Calculated properties

With r2SCAN ΔSCF on r2SCAN+rVV10 geometries, we obtain for a C atom (in C8H20N2OTa; bonded to N and 3 C) of the adsorbed product of the step O-Ta(NtBu)(NEt2)2* + H2O → O-Ta(NtBu)(NEt2)(OH)* + HNEt2 (earlier: Ta(NtBu)(NEt2)3 binds at O-H and loses NEt2 as HNEt2) on amorphous Ta2O5 with 4.7 OH per nm² (coverage 0.79 per nm²) (remark: not checked against measurements; one small patch, and a learned potential made the glass; the surface is metastable, as it has a lower form; the product may have lower forms) a core-level C 1s binding-energy shift (relative to C bonded to N and 3 C in gaseous Ta(NtBu)(NEt2)3) of -0.44 eV, an initial-state part of the C 1s shift (relative to C bonded to N and 3 C in gaseous Ta(NtBu)(NEt2)3) of 0.33 eV and a final-state (screening) part of the C 1s shift (relative to C bonded to N and 3 C in gaseous Ta(NtBu)(NEt2)3) of -0.77 eV. With HSE06 ΔSCF on r2SCAN+rVV10 geometries, we obtain for a C atom (bonded to 3 H, and to Si of the surface) of intact adsorbed GaMe3 on bare β-Si3N4(10-10) (coverage 0.76 per nm²) (remark: not checked against measurements; partly dissociated, with a bond stretched by over 18%; at best metastable, as a reacted form is lower; less sure, as electrons probably drifted into a level that the hole pulls down) a C 1s binding energy shift with respect to C bound to 3 H and one Ga in gaseous trimethylgallium of 2.11 eV. With PBEsol ΔSCF on r2SCAN+rVV10 geometries, we obtain for a C atom (in C4F6; bonded to F and 2 C; one of 2 alike) of reacted hexafluorobutadiene (rearranged) on bare anatase TiO2(101) (coverage 0.86 per nm²) (remark: not checked against measurements; other products may be lower) a C 1s ΔBE relative to C bonded to 2 C and F in the isolated gas-phase C₄F₆ molecule of -0.05 eV. Calculations on a C atom (bonded to H and 2 C; one of 5 alike) of intact adsorbed PhSH on dried amorphous SiO2, with strained, exposed Si and 1.4 free OH per nm² (coverage 0.69 per nm²) with PBEsol ΔSCF on r2SCAN+rVV10 geometries (remark: not checked against measurements; one small patch, and a learned potential made the glass; the surface is metastable, as it has a lower form) yield a core-level C 1s binding-energy shift (relative to C bonded to H and 2 C in gaseous PhSH, a mean over 5 such atoms) of 0.46 eV. Calculations on a C atom (in C8H21N2Si; bonded to 3 C and N; C-C 1.52 to 1.53 Å, C-N 1.53 Å) of reacted SiH2(NHtBu)2 (split into C8H21N2Si (on Si) and H (on Si)) on bare Si(100), with buckled dimers (p(2×2)) (coverage 0.42 per nm²) with PBEsol ΔSCF on r2SCAN+rVV10 geometries (remark: not checked against measurements; other products may be lower) yield a core-level C 1s binding-energy shift (relative to C bonded to N and 3 C in gaseous SiH2(NHtBu)2) of 0.08 eV. With HSE06 ΔSCF on r2SCAN+rVV10 geometries, we obtain for a C atom (in C2H6Al; bonded to 3 H and Al, and to Al of the surface) of reacted AlMe3 (split into C2H6Al (on Al and O) and CH3 (on Al)) on hydroxyl-covered α-Al₂O₃(11̄02) bearing 4.1 bridging and 4.1 terminal OH per nm² (coverage 0.82 per nm²) (remark: not checked against measurements; other products may be lower) a C 1s core-level shift with respect to C bound to 3 H and Al in gaseous TMA of -0.64 eV. With PBEsol ΔSCF on r2SCAN+rVV10 geometries, we obtain for a C atom (bonded to 2 H, N and C; one of 2 alike) of intact adsorbed trimethyl(pyrrolidino)silane on uncovered (110) face of tungsten (coverage 0.88 per nm²) (remark: not checked against measurements) a core-level C 1s binding-energy shift (relative to C bonded to 2 H, N and C in gaseous SiMe3(NC4H8), after adding the adsorbate-free surface's work function) of -0.46 eV. Calculations on a C atom (in C6H16HfN2; bonded to 3 H and N; one of 2 alike) of the adsorbed product of the step O-H* + O-Hf(NEtMe)3* → (O)2Hf(NEtMe)2* + HNEtMe (earlier: Hf(NEtMe)4 binds at O-H and loses NEtMe as HNEtMe) on OH-terminated amorphous HfO₂ (6.7 OH nm⁻²) (coverage 0.84 per nm²) with PBEsol ΔSCF on r2SCAN+rVV10 geometries (remark: not checked against measurements; one small patch, and a learned potential made the glass; the product may have lower forms) yield a core-level shift of C 1s, referenced to C bonded to 3 H and N in isolated Hf(NEtMe)4, mean of 4 such atoms of -0.94 eV. With RPBE ΔSCF on r2SCAN+rVV10 geometries, we obtain for a C atom (bonded to 3 F, and to Si of the surface) of intact adsorbed CF3 on pristine NiSi(010) in the Pnma setting with b as the smallest lattice parameter (coverage 0.89 per nm²) (remark: not checked against measurements; the thin slab distorts; the surface is metastable, as it has a lower form; at best metastable, as a reacted form is lower) a C 1s BE shift from C with 4 bonded H neighbors in CH₄ vapor (WF of the adsorbate-free surface added) of 3.70 eV. Calculations on a C atom (bonded to 1 H at 1.10 Å and 3 Si at 1.85 to 1.86 Å; bonded to the added H; 0.7 Å into the 4H-SiC from the interface) at a Si vacancy with added 2 H (charge -1; spin moment 1 μB; 2.1 Å into the 4H-SiC from the interface) in a stack of SiO2 on 4H-SiC(11-20) with PBEsol ΔSCF on HSE06 geometries (remark: atoms' shifts narrowly missed their lab check; one small model of the interface; the mean of any spin-split line) yield a C 1s core-level shift relative to the same atom in the defect-free structure of -0.62 eV. Calculations on a C atom (bonded to 3 H and N; one of 2 alike) of intact adsorbed SiMe3(NMe2) on bare (111) slab of bixbyite-phase In₂O₃ (coverage 0.56 per nm²) with r2SCAN ΔSCF on r2SCAN+rVV10 geometries (remark: not checked against measurements) yield a XPS chemical shift of C 1s with respect to C bonded to 3 H and one N in gaseous (dimethylamino)trimethylsilane of 0.28 eV, an initial-state shift ΔE_init(C 1s) relative to C bonded to 3 H and N in a free Me3SiNMe2 molecule of 1.59 eV and a final-state (relaxation) part of the C 1s binding-energy shift vs C bound to 3 H and one N in gaseous (dimethylamino)trimethylsilane of -1.31 eV. With r2SCAN ΔSCF, we obtain for the F_C–Ge_Si pair in 4H-SiC (P6₃mc) (4H polytype, charge +1, on the C site with 4 Si at 1.89 Å and the Si site with 4 C at 1.89 to 1.90 Å, atom: C with 3 Si at 1.88 to 1.91 Å and 1 Ge at 2.05 Å, 2.0 Å from the defect) (remark: such values missed their lab check) a carbon 1s core-electron binding energy minus its value at the same site in the defect-free lattice of 0.48 eV, a C 1s core-level binding energy shift relative to the average over C sites in the perfect crystal of 0.51 eV, an initial-state contribution to the C 1s core-level shift relative to the same site in the perfect crystal of 0.73 eV and a final-state term of the C 1s CLS (referenced to the equivalent site in the defect-free bulk) of -0.25 eV. With r2SCAN ΔSCF on r2SCAN+rVV10 geometries, we obtain for a C atom (in C4H13N2Si; bonded to 3 H and N; C-N 1.49 Å; one of 2 alike) of reacted SiH(NMe2)3 (split into C4H13N2Si (on Ga and N) and C2H6N (on Ga)) on pristine GaN(101̄0) (coverage 1.01 per nm²) (remark: not checked against measurements; other products may be lower) a C 1s binding energy shift with respect to C bound to 3 H and one N in gaseous tris(dimethylamino)silane of -0.07 eV, an initial-state C 1s CLS (ref.: C bonded to 3 H and N in gas-phase TDMAS, SiH(NMe2)3) of 1.35 eV and a ΔEFS(C 1s) relative to C bonded to 3 H and N in gaseous SiH(NMe2)3 of -1.42 eV. Calculations on a C atom (in C11H24N3Zr; bonded to 3 H and N; one of 6 alike) of reacted ZrCp(NMe2)3 (turned into C11H24N3Zr (with H from the slab, on Ga and O)) on amorphous InGaZnO4 with 6.9 OH per nm² (coverage 0.86 per nm²) with r2SCAN ΔSCF on r2SCAN+rVV10 geometries (remark: not checked against measurements; one small patch, and a learned potential made the glass; the surface is metastable, as it has a lower form; other products may be lower) yield a C 1s binding energy shift with respect to C bound to 3 H and one N in gas-phase CpZr(NMe2)3 of 0.34 eV. Calculations on a C atom (bonded to 3 F and C; one of 2 alike) of intact adsorbed hexafluoroacetylacetone (enol) on O-covered Ir(111) (0.25 ML, fcc sites, 2×2) (coverage 0.98 per nm²) with PBEsol ΔSCF on r2SCAN+rVV10 geometries (remark: not checked against measurements; a bond of the surface opens) yield a core-level C 1s binding-energy shift (relative to C bonded to 3 F and C in gaseous Hhfac, a mean over 2 such atoms, after adding the adsorbate-free surface's work function) of -1.65 eV. With RPBE ΔSCF on r2SCAN+rVV10 geometries, we obtain for a C atom (bonded to 3 H and C, and to Ru of the surface) of intact adsorbed Mo(NtBu)2(NMe2)2 on O(2×2)/Ru(0001) surface with hcp-site O at 1/4 ML coverage (coverage 0.57 per nm²) (remark: not checked against measurements) a core-level C 1s binding-energy shift (relative to C bonded to 3 H and C in gaseous Mo(NtBu)2(NMe2)2, after adding the adsorbate-free surface's work function) of -0.55 eV.